Simulation summary

r2SCAN gives the (1 0 0) facet of Er4 Ge6 Mg7 in C2/m a work function of 3.14 eV. r2SCAN predicts that the (0001) facet of Bi4 Ca1 O13 Si3 in P6₃ (remark: may be polar) has a surface energy of 0.95 J/m². r2SCAN gives Fe4Pt3Au in I4/mmm a largest atomic moment of 3.28 μB, a magnetisation of 1.44 T, a size of the spin polarisation at Fermi level of 53 % and a lead of parallel spins over the best other order of 51 meV per magnetic atom. r²SCAN+D4 gives Au1 Bi2 Pt2 Te4 in P3̄m1 a density of 10.84 g/cm³, an energy above competing phases of 46 meV/atom and a states at Fermi level of 0.36 per eV per atom. r2SCAN gives the (0 1 1̄) facet of Ca8 O24 Tc1 Ti7 in P1̄ a surface energy of 1.29 J/m². r2SCAN predicts that BIT in Pc has a share of the equilibrium shape on its main form of face of 20 %, a flatness of the equilibrium shape of 1.04 and an elongation of the equilibrium shape of 1.03. r2SCAN gives B5 C6 N5 in Cc a net moment of 0.00 μB per atom. HSE06 predicts that Cs3LiGe4O10 in P-421m has an energy of formation of -1.82 eV per atom. HSE06 gives Ge17Se2 in P-4m2 a calculated least direct gap of 0.12 eV. HSE06 predicts that Cd1 Na2 Se4 Si1 in P4̄2₁m has a calculated band gap of 2.62 eV. r2SCAN gives TaVNiPt5 in P4/mmm a density of 17.82 g/cm³, an energy above competing phases of 88 meV/atom, a cohesive energy of 6.26 eV/atom and a states at Fermi level of 0.37 per eV per atom. r²SCAN+U predicts that BaFe(SO4)2 in P-1 (remark: the magnetic order is undecided) has a largest atomic moment of 3.49 μB, a magnetisation of 0.00 T and a lead of parallel spins over the best other order of 0.0 meV per magnetic atom. r2SCAN predicts that K2AuAs in Cmcm has a bulk modulus of 23 GPa. HSE06 gives O7 Te1 V2 in Pca2₁ a calculated band gap of 3.77 eV. r²SCAN+rVV10 predicts that La4 Pd2 Te8 Th1 in C2 has an energy of formation of -1.56 eV per atom. r2SCAN predicts that Y13N15 in Cmmm has an energy of formation of -1.76 eV per atom.